Simulation summary

orthorhombic La₃Mg₄Rh₄ (Immm) by r²SCAN → avg. Bader charge (La) 1.32 e, avg. Bader charge (Mg) 1.42 e, avg. Bader charge (Rh) -2.41 e
rhombohedral LaLiSe₂ (R3̄m) by r²SCAN+rVV10 → principal EFG component V_zz at the Li site 0.028 ×10²¹ V/m², asymmetry parameter η of the Li EFG tensor 0.00, magnitude of the Li quadrupole coupling constant 0.027 MHz, highest-frequency Li NQR line 0.014 MHz, principal EFG component V_zz at the La site 2.83 ×10²¹ V/m², asymmetry parameter η of the La EFG tensor 0.00